DFT results

Formula & Symmetry & Case & Method & Remark & Result \\
\hline
SnPtS$_2$Te$_2$ & Imm2 & antimony-on-tellurium substitution (next to 2 Pt and 1 Sn), 1-in-8 replacement & PBEsol & - & density of states within about 0.4 eV of the Fermi level 0.292 states/eV per atom \\
RhPt3 & P4/mmm & (110) surface, 5.8 Å film & r2SCAN & - & work function 5.6 eV \\
Pd2Ni & Immm & (010) surface, 9.2 Å film & PBEsol & - & magnetic moment 0.5 μB per atom \\
ZrAgAl & P$\bar{6}$m2 & - & HSE06 & - & density of states within about 0.2 eV of the Fermi level 0.456 states/eV per atom; mean Fermi velocity 4.999 10⁵ m/s \\
Cd4HgS4Se & Imm2 & - & r2SCAN & - & volume 26 Å³ per atom \\
CaPS$_3$ & - & neutral sulfur-on-phosphorus antisite in a sheet, 40-atom host supercell & r²SCAN+D3(BJ)-ATM & doubtful & ionization energy 5.5 eV \\
cobalt metaborate & C2/c & - & HISS & not the ground state; doubtful & calculated widest gap near the Fermi level 4.797 eV \\
Ca$_2$Ir$_4$InGe$_3$ & P$\bar{4}$m2 & arsenic-on-germanium substitution (4-fold site), 6.67% As doping & PBEsol & - & density of states within about 0.4 eV of the Fermi level 0.414 states/eV per atom \\